r²SCAN run on Y6GeSe5 (C2/m) finished: bulk modulus B_0 = 79 GPa
r²SCAN+rVV10 run on C₇H₆N₂O₃ (P2₁/c) finished: energy separation between the two highest valence bands = 0.00 eV
r²SCAN run on CaLa₂Ru₆P₆ (Immm) finished: Ca 3d projected DOS at the Fermi level (states/eV per Ca atom) = 0.31, La 5d projected DOS at the Fermi level (states/eV per La atom) = 0.69, La 4f projected DOS at the Fermi level (states/eV per La atom) = 0.12, Ru 4d projected DOS at the Fermi level (states/eV per Ru atom) = 0.38, P 3p projected DOS at the Fermi level (states/eV per P atom) = 0.20
r²SCAN+rVV10 run on KLiInI₃ (P2₁/m) finished: absolute value of eQV_zz/h at the lithium nucleus = 0.033 MHz, highest Li NQR frequency = 0.018 MHz, V_zz(In) = -4.07 ×10²¹ V/m², η_Q(In) = 0.31, absolute value of eQV_zz/h at the indium nucleus = 75.9 MHz, highest In NQR frequency = 12.6 MHz
r²SCAN run on CaNiCu₂ (R3̄m) finished: Bader volume averaged over Ca sites = 13.0 Å3, Bader volume averaged over Ni sites = 15.5 Å3, Bader volume averaged over Cu sites = 16.0 Å3
r²SCAN run on La₂TaIr₃ (R3̄m) finished: density of states at the Fermi energy including spin-orbit interaction = 0.58 per eV per atom, cohesive energy including spin-orbit coupling = 6.48 eV/atom
r²SCAN run on CoAuS₂ (P6₃/mmc) finished: density-of-states mass of conduction electrons = 2.0 m0, effective DOS N_c (T = 300 K) = 7.2e+19 per cm³, energy separation to the next conduction band = 0.82 eV, hole effective mass = 1.2 m0, effective hole mass for density of states calculations = 2.8 m0, effective density of states in the valence band at 300 K = 1.2e+20 per cm³
r²SCAN run on Ca2Au7Al3 (P2/m) finished: first-neighbor distance r(Au–Al) = 2.61 angstrom, first-neighbor distance r(Ca–Au) = 3.10 angstrom